BEEF-vdW gives orthorhombic GeSe (-1.5% biaxial strain in the (001) plane) a calculated band-gap energy of 1.03 eV. As measured, unstrained GeSe (orthorhombic, Pnma) has a band gap of 1.1 eV (indirect). AM05 gives V (space group Im-3m, no. 229) (+1.5% uniaxial strain along [111], other dimensions held) a calculated band-gap energy of 0.00 eV. In experiments on unstrained V (Im-3m), the band gap is 0 eV (a metal, no gap). GLLB-SC gives Pb3ZnSTe2Se (space group Pm, no. 6) (+2.4% uniaxial strain along [001]) a calculated band-gap energy of 1.61 eV. HISS gives Fe2PtPd (space group P4/mmm, no. 123) (+2.4% biaxial strain in the (001) plane) (remark: doubtful: it relaxed to a cell whose proportions differ from the given one's by over 8%) a calculated band-gap energy of 0.00 eV.